DFT results

r2SCAN meta-GGA run on La₁₂Co₆Ag [Im3̄] finished: La 5d contribution to N(E_F) in states per eV per La atom = 0.80, La 4f contribution to N(E_F) in states per eV per La atom = 0.081, Co 3d contribution to N(E_F) in states per eV per Co atom = 0.63, Ag 4d contribution to N(E_F) in states per eV per Ag atom = 0.028
r2SCAN+rVV10 run on Rb₂AgPS₄ [P1̄] finished: bulk modulus of elasticity = 21.6 GPa
r2SCAN+U run on AcZnPuO₆ [P312] finished: mean atoms-in-molecules (AIM) basin volume for Zn = 8.9 Å3, mean atoms-in-molecules (AIM) basin volume for Ac = 22.9 Å3, mean atoms-in-molecules (AIM) basin volume for Pu = 12.9 Å3, mean atoms-in-molecules (AIM) basin volume for O = 15.2 Å3
r2SCAN+SOC run on Hf₂CrB₂ [P4/mbm] finished: orbital contribution to the Cr magnetic moment with spins oriented along the c axis = -0.055 μ_B, orbital moment μ_L of Cr with magnetisation parallel to [110] = -0.069 μ_B
r2SCAN+U run on Na₃MgMn₂O₆ [P1] finished: cell volume per atom = 10.3 Å^3/atom
r2SCAN+U shifted to the HSE06 gap run on Li4MnV3O8 [C2/m] finished: theoretical E_onset − E_g = 0.58 eV, optical absorption edge at 10 μm⁻¹ (direct transitions only) = 2.84 eV, optical absorption coefficient for vertical transitions at a wavelength of 589 nm = 0.00 per μm, ideal solar cell efficiency for a 0.5 μm thick absorber with direct absorption only = 7.1 %
r2SCAN+rVV10 run on InVTe3 [P21/m] finished: hole effective mass along a direction 4° from [101̄] = 1.1 mₑ, b-axis hole effective mass = 1.6 mₑ, hole effective mass along a direction 11° from [101] = 3.4 mₑ
r2SCAN meta-GGA run on YMgPdZn [F4̄3m] (remark: metallic, and in good metals electrons carry most of the heat) finished: B/G ratio = 3.18, longitudinal elastic wave velocity (v_l) = 4.31 km s⁻¹, shear wave velocity = 2.03 km s⁻¹, Debye sound velocity v_D = 2.28 km s⁻¹, Debye temperature = 253 K, minimum phonon thermal conductivity = 0.65 W m⁻¹ K⁻¹
r2SCAN meta-GGA run on hilgardite-type Ba₂B₅O₉Cl finished: E_hull = 0.0 meV atom⁻¹, cohesive energy per atom = 6.51 eV per atom, theoretical density = 3.73 g/cm^3; vs experimental value: Ba2B5O9Cl (Pnn2): density = 3.75 g/cm³ (Eu-doped)
r2SCAN+rVV10 run on BaGeS₂ [P2₁/c] finished: average electron effective mass = 1.20 mₑ
HSE06 hybrid DFT run on NaCaVF6 [P42nm] finished: largest unsigned sphere-projected magnetic moment among vanadium sites = 1.55 μ_B
r2SCAN+U run on Sr₄FeMoO₈ [C2/m] finished: stiffness matrix element C46 = -4.5 GPa
HSE06 hybrid DFT run on ScSbO₄ [C2/c] finished: theoretical direct gap E_g^dir = 4.43 eV, theoretical E_g (with SOC) = 4.35 eV, theoretical lowest direct energy gap with spin–orbit effects = 4.43 eV
r2SCAN meta-GGA run on La₃MgCu₃ [Cmcm] finished: reflectivity (450 nm) = 53 %, reflectivity (550 nm) = 63 %, reflectivity (633 nm) = 68 %, reflectivity (650 nm) = 68 %
r2SCAN meta-GGA run on Ba₃H₅I [Cmcm] finished: Ba 5p electron count per atom (filled states) = 6.0, mean energy of the filled barium 5p states measured from the valence band edge = -12.06 eV, H 1s electron count per atom (filled states) = 1.6, mean energy of the filled hydrogen 1s states measured from the valence band edge = -1.22 eV, I 5p electron count per atom (filled states) = 5.7, mean energy of the filled iodine 5p states measured from the valence band edge = -2.66 eV
HSE06 hybrid DFT run on Hg₂UCl₅ [I4/mmm] finished: theoretical VBM–CBM gap = 0.00 eV